low-density amorphous InGaZnO$_4$ (5.24 g/cm³), In atom (bonded to 5 O at 2.05 to 2.38 Å), defect-free, melt-quenched sample 2 | r2SCAN meta-GGA (remark: such values missed their lab check, which had only other elements; a learned potential made the glass) | quadrupole coupling C_Q of ¹¹⁵In: -228 MHz | field-gradient asymmetry η: 0.40